DFT results

PtNi<sub>3</sub>O<sub>6</sub> (No. 146), Co on the Ni site (Co<sub>Ni</sub>) (site 3 of 3), 1 of 12 replaced; PBEsol; net magnetic moment of the simulation cell (spin only) 1 μ_B; maximum spin magnetic moment on a single atom 1.292 μ_B
monoclinic Ba<sub>2</sub>BiTaO<sub>6</sub>, Ni on the Bi site (Ni<sub>Bi</sub>), 1 of 4 replaced; r²SCAN (remark: doubtful: the moment doesn't fit the electron count, so bands are partly filled on this k-mesh); net magnetic moment of the simulation cell (spin only) 1.909 μ_B; maximum spin magnetic moment on a single atom 1.710 μ_B
SnSi<sub>2</sub>Ge<sub>3</sub> (No. 4), Nb on the Sn site (Nb<sub>Sn</sub>), 1 of 4 replaced; PBEsol; net magnetic moment of the simulation cell (spin only) 0.990 μ_B; maximum spin magnetic moment on a single atom 0.643 μ_B
In6Al2As7Sb (P3m1), Ge substituting for As (site 4 of 7), 14.3% Ge; Hartree-Fock (remark: doubtful); net magnetic moment of the simulation cell (spin only) 0.250 μ_B; maximum spin magnetic moment on a single atom 0.132 μ_B
Cd<sub>4</sub>Al<sub>6</sub>O<sub>12</sub>S (No. 217), neutral Cd antisite on the Al site (Cd<sub>Al</sub>), 46-atom supercell; r²SCAN; net magnetic moment of the simulation cell (spin only) 1 μ_B; maximum spin magnetic moment on a single atom 0.161 μ_B
Na2TiTeO6 (R-3), neutral Ti-on-Te antisite, 40-atom cell; BEEF-vdW (remark: doubtful: the moment doesn't fit the electron count, so bands are partly filled on this k-mesh); net magnetic moment of the simulation cell (spin only) 1.339 μ_B; maximum spin magnetic moment on a single atom 0.115 μ_B
Fr4ClBr3 (Pm-3m), neutral Fr vacancy (next to 6 Br), 32-atom cell; PBEsol; net magnetic moment of the simulation cell (spin only) 0.992 μ_B; maximum spin magnetic moment on a single atom 0.122 μ_B
SrPtO<sub>3</sub> (No. 63), neutral vacant Pt site (Va<sub>Pt</sub>), 30-atom supercell; LAK (remark: doubtful: the moment doesn't fit the electron count, so bands are partly filled on this k-mesh); net magnetic moment of the simulation cell (spin only) 2.885 μ_B; maximum spin magnetic moment on a single atom 0.330 μ_B
K<sub>2</sub>VFCl<sub>4</sub> (No. 123), neutral vacant vanadium site (Va<sub>V</sub>), 32-atom supercell; HSE06; net magnetic moment of the simulation cell (spin only) 3 μ_B; maximum spin magnetic moment on a single atom 0.871 μ_B
YGaAl<sub>2</sub>N<sub>4</sub> (No. 6), Pb on the Ga site (Pb<sub>Ga</sub>), 1 of 4 replaced; PBEsol; net magnetic moment of the simulation cell (spin only) 0.926 μ_B; maximum spin magnetic moment on a single atom 0.173 μ_B
PtNiF<sub>2</sub> (No. 166), neutral Pt antisite on the Ni site (Pt<sub>Ni</sub>), 36-atom supercell; HSE06; net magnetic moment of the simulation cell (spin only) 16.89 μ_B; maximum spin magnetic moment on a single atom 1.758 μ_B
Rb<sub>4</sub>IrO<sub>4</sub> (No. 12), neutral O self-interstitial (O<sub>i</sub>), 36-atom supercell; SOGGA (remark: doubtful: the moment doesn't fit the electron count, so bands are partly filled on this k-mesh); net magnetic moment of the simulation cell (spin only) 11.87 μ_B; maximum spin magnetic moment on a single atom 1.565 μ_B
SrWO4 (C2/c), Bi substituting for W, 1 in 4; HLE16; net magnetic moment of the simulation cell (spin only) 0.999 μ_B; maximum spin magnetic moment on a single atom 0.326 μ_B
CsFeMo2O8 (P-3), neutral Fe-on-Mo antisite (Fe(Mo)), 36 atoms/cell; r2SCAN+rVV10 (remark: not the ground state); net magnetic moment of the simulation cell (spin only) 17 μ_B; maximum spin magnetic moment on a single atom 4.026 μ_B
IrRh<sub>2</sub>CoO<sub>8</sub> (No. 65), neutral vacant Rh site (Va<sub>Rh</sub>), 24-atom supercell; HSEsol (remark: doubtful); net magnetic moment of the simulation cell (spin only) 5 μ_B
SrCa<sub>5</sub>S<sub>6</sub> (No. 12), Bi on the S site (Bi<sub>S</sub>) (site 1 of 2), 1 of 18 replaced; r²SCAN; net magnetic moment of the simulation cell (spin only) 1 μ_B; maximum spin magnetic moment on a single atom 0.431 μ_B
LiZn<sub>2</sub>GaSe<sub>4</sub> (No. 121), Sn on the Ga site (Sn<sub>Ga</sub>), 1 of 4 replaced; N12 (remark: doubtful); net magnetic moment of the simulation cell (spin only) 0.097 μ_B; maximum spin magnetic moment on a single atom 0.016 μ_B
CaLa<sub>2</sub>CrO<sub>6</sub> (No. 148), W on the Cr site (W<sub>Cr</sub>), 1 of 4 replaced; HSE06; net magnetic moment of the simulation cell (spin only) 8 μ_B; maximum spin magnetic moment on a single atom 2.367 μ_B
MnSe (manganese selenide) (No. 119), Cu on the Mn site (Cu<sub>Mn</sub>), 1 of 16 replaced; r²SCAN; net magnetic moment of the simulation cell (spin only) 4 μ_B; maximum spin magnetic moment on a single atom 4.383 μ_B
NiAs-type barium oxide (No. 194), Lu on the Ba site (Lu<sub>Ba</sub>), with 12.5% lutetium; vdW-DF-cx (remark: doubtful); net magnetic moment of the simulation cell (spin only) 0.347 μ_B; maximum spin magnetic moment on a single atom 0.061 μ_B
Cu<sub>2</sub>MnZrS<sub>4</sub> (No. 42), Cd on the Cu site (Cd<sub>Cu</sub>), 1 of 8 replaced; r²SCAN; net magnetic moment of the simulation cell (spin only) 1.001 μ_B; maximum spin magnetic moment on a single atom 4.194 μ_B
ordered GaP<sub>0.625</sub>As<sub>0.375</sub> (No. 160), neutral Ga antisite on the P site (Ga<sub>P</sub>) (site 2 of 5), 48-atom supercell; r2SCAN+D4 (remark: doubtful: the moment doesn't fit the electron count, so bands are partly filled on this k-mesh); net magnetic moment of the simulation cell (spin only) 0.994 μ_B; maximum spin magnetic moment on a single atom 0.139 μ_B
RbFeO<sub>6</sub>I (No. 149), neutral Ar at an interstitial site (Ar<sub>i</sub>), 27-atom supercell; r²SCAN; net magnetic moment of the simulation cell (spin only) 6 μ_B; maximum spin magnetic moment on a single atom 1.720 μ_B
La<sub>2</sub>Cl<sub>5</sub>At (No. 6), neutral vacant At site (Va<sub>At</sub>), 32-atom supercell; HSE06; net magnetic moment of the simulation cell (spin only) 1 μ_B; maximum spin magnetic moment on a single atom 0.184 μ_B